First-principles data

PBE0 gives Al on In's site next to C on O's site in bixbyite In2O3 (Ia-3) (remark: the host may rearrange around C_O(+4)) a pair binding energy (Al_In^{×} + C_O^{••••} ⇌ (Al_In-C_O)^{••••}, positive means attraction) of 0.90 eV.
HSE06 predicts that a complex of chlorine replacing oxygen and iron replacing gallium (Cl_O–Fe_Ga) in β-Ga2O3 (C2/m) has a pair binding energy (Fermi level at the host's own trapped hole's level, positive means attraction) of -0.37 eV, a pair binding energy (Fermi level in the middle of the gap, positive means attraction) of 0.03 eV, a pair binding energy (Fermi level at the conduction band minimum, positive means attraction) of 0.79 eV and a pair binding energy (neutral pair from neutral constituents, positive means attraction) of 1.18 eV.
PBE0 gives a complex of aluminum replacing zirconium and strontium replacing hafnium (Al_Zr–Sr_Hf) in HfZrO4 (Pc) (an ordered alloy) (remark: the host may rearrange around Al_Zr–Sr_Hf(0)) a pair binding energy (Al_Zr^{×} + Sr_Hf^{×} ⇌ (Al_Zr-Sr_Hf)^{×}, positive means attraction) of 1.46 eV.
HSE06 predicts that a complex of aluminum replacing silicon and potassium at an interstitial site (Al_Si–K_i) in alpha-quartz SiO2 (P3221) (remark: the host may rearrange around Al_Si–K_i(-2); some electrons of Al_Si–K_i(-2) may be the host's own; the host may rearrange around K_i(-1)) has a pair binding energy (Fermi level at the conduction band minimum, positive means attraction) of 0.01 eV.
r2SCAN predicts that a complex of beryllium replacing gallium and manganese replacing gallium (Be_Ga–Mn_Ga) in GaN has a pair binding energy (Be_Ga′ + Mn_Ga^{••} ⇌ (Be_Ga-Mn_Ga)^{•}, positive means attraction) of 1.02 eV, a pair binding energy (Be_Ga′ + Mn_Ga^{•} ⇌ (Be_Ga-Mn_Ga)^{×}, positive means attraction) of 0.54 eV, a pair binding energy (Be_Ga′ + Mn_Ga^{×} ⇌ (Be_Ga-Mn_Ga)′, positive means attraction) of 0.09 eV and a pair binding energy (Be_Ga′ + Mn_Ga′ ⇌ (Be_Ga-Mn_Ga)′′, positive means attraction) of -0.43 eV.
HSE06 gives a complex of scandium replacing hafnium and silicon replacing hafnium (Sc_Hf–Si_Hf) in o-HfO2 (Pca21) (remark: the host may rearrange around Sc_Hf–Si_Hf(+1)) a pair binding energy (Sc_Hf^{×} + Si_Hf^{•} ⇌ (Sc_Hf-Si_Hf)^{•}, positive means attraction) of 0.26 eV.
r2SCAN gives a complex of nitrogen replacing oxygen and zinc replacing aluminum (N_O–Zn_Al) in α-Al2O3 (remark: N_O–Zn_Al(+4) may not be converged) a pair binding energy (N_O^{•••} + Zn_Al^{•} ⇌ (N_O-Zn_Al)^{••••}, positive means attraction) of 0.77 eV.
HSE06 predicts that a complex of fluorine replacing oxygen and hydrogen at an interstitial site (F_O–H_i) in zircon-type ZrSiO4 (remark: the host may rearrange around F_O(-1)) has a pair binding energy (Fermi level at the host's own trapped electron's level, positive means attraction) of -0.07 eV.
HSE06 predicts that a complex of carbon replacing nitrogen and titanium replacing aluminum (C_N–Ti_Al) in AlN (remark: C_N–Ti_Al(+4) may not be converged; C_N(+5) may not be converged) has a pair binding energy (Fermi level at the valence band maximum, positive means attraction) of -1.36 eV.
r2SCAN gives a complex of aluminum replacing yttrium and nitrogen replacing oxygen (Al_Y–N_O) in cubic Y2O3 (Ia-3) a pair binding energy (Al_Y^{×} + N_O^{••••} ⇌ (Al_Y-N_O)^{••••}, positive means attraction) of 2.01 eV, a pair binding energy (Al_Y^{×} + N_O^{•••} ⇌ (Al_Y-N_O)^{•••}, positive means attraction) of 2.08 eV, a pair binding energy (Al_Y^{×} + N_O^{••} ⇌ (Al_Y-N_O)^{••}, positive means attraction) of 1.63 eV, a pair binding energy (Al_Y^{×} + N_O^{×} ⇌ (Al_Y-N_O)^{×}, positive means attraction) of 0.62 eV and a pair binding energy (Al_Y^{×} + N_O′ ⇌ (Al_Y-N_O)′, positive means attraction) of 0.27 eV.
HSE06 predicts that a complex of aluminum replacing silicon and a carbon vacancy defect (Al_Si–Vac_C) in 3C-SiC (F-43m) has a pair binding energy (Al_Si′ + Vac_C^{••} ⇌ (Al_Si-Vac_C)^{•}, positive means attraction) of 1.61 eV and a pair binding energy (Al_Si′ + Vac_C^{•} ⇌ (Al_Si-Vac_C)^{×}, positive means attraction) of 1.27 eV.
HSE06 predicts that a complex of carbon replacing oxygen and titanium replacing zirconium (C_O–Ti_Zr) in m-ZrO2 (remark: the host may rearrange around C_O–Ti_Zr(+6); C_O–Ti_Zr(+6) may not be converged; C_O(+6) may not be converged; the host may rearrange around Ti_Zr(+2)) has a pair binding energy (Fermi level at the host's own trapped hole's level, positive means attraction) of 0.45 eV.